First-principles data

bare Ru(0001), reaction Hf(NMe2)4 → C8H23HfN4* + H* (by C-H scission; Hf(NMe2)4 = tetrakis(dimethylamido)hafnium) at a full inhibitor layer of thiophene (bound by thiophene → C4H4S*; 2.5 per nm²), 1.57 nm² cell, gas at 10 Pa | transition-state theory on r²SCAN+rVV10 (remark: not checked against measurements; assumes that the H is carried off; with estimated vibrations) | log10 of the site-normalised net rate (s⁻¹) at 150 °C, parallel reactions not considered: 1.4 | log10 of the site-normalised net rate (s⁻¹) at 250 °C, parallel reactions not considered: -0.2 | log10 of the site-normalised net rate (s⁻¹) at 350 °C, parallel reactions not considered: -1.2
clean (110) facet of W, reaction HfI4 → HfI3* + I* at a full inhibitor layer of trimethoxy(propyl)silane (bound by Si(nPr)(OMe)3 → SiC5H13O2* + CH2O* + ½ H2; 2.0 per nm²), 1.48 nm² cell, gas at 10 Pa | transition-state theory on rev-vdW-DF2//r²SCAN+rVV10 (remark: not checked against measurements; from a constrained structure, not a true saddle; the inhibitors move aside, over an unknown barrier; the product can fall back, so it assumes a further step that takes 1 s; with estimated vibrations) | log10 of the site-normalised net rate (s⁻¹) at 150 °C, parallel reactions not considered: -3.7 | log10 of the site-normalised net rate (s⁻¹) at 250 °C, parallel reactions not considered: -5.7 | log10 of the site-normalised net rate (s⁻¹) at 350 °C, parallel reactions not considered: -7.1
amorphous HfO2 surface with an OH density of 6.7 nm⁻², reaction O-H* + HfCp2Cl2 → O-Hf(C5H5)Cl2* + CpH (HfCp2Cl2 = dichlorobis(cyclopentadienyl)hafnium) at a full inhibitor layer of bis(dimethylamino)dimethylsilane (bound by SiMe2(NMe2)2 + H* → SiC4H12N* + C2H7N; 1.7 per nm²), 1.19 nm² cell, gas at 10 Pa | transition-state theory on optB88-vdW//r²SCAN+rVV10 (remark: not checked against measurements; from a constrained structure, not a true saddle; includes a rearrangement of the surface; one patch of a glass that a learned potential made; with estimated vibrations) | log10 of the site-normalised net rate (s⁻¹) at 150 °C, parallel reactions not considered: -22.1 | log10 of the site-normalised net rate (s⁻¹) at 250 °C, parallel reactions not considered: -18.3 | log10 of the site-normalised net rate (s⁻¹) at 350 °C, parallel reactions not considered: -15.7
amorphous SiO2 with 4.1 OH per nm², reaction O-H* + AlMe2(OiPr) → O-AlMe(OiPr)* + CH4 (AlMe2(OiPr) = isopropoxodimethylaluminium) at a full inhibitor layer of bis(dimethylamino)dimethylsilane (bound by SiMe2(NMe2)2 + H* → SiC4H12N* + C2H7N; 2.1 per nm²), 1.45 nm² cell, gas at 10 Pa | transition-state theory on rev-vdW-DF2//r²SCAN+rVV10 (remark: not checked against measurements; one patch of a glass that a learned potential made; the slab has a lower form; with estimated vibrations) | log10 of the site-normalised net rate (s⁻¹) at 150 °C, parallel reactions not considered: -4.6 | log10 of the site-normalised net rate (s⁻¹) at 250 °C, parallel reactions not considered: -4.2 | log10 of the site-normalised net rate (s⁻¹) at 350 °C, parallel reactions not considered: -3.9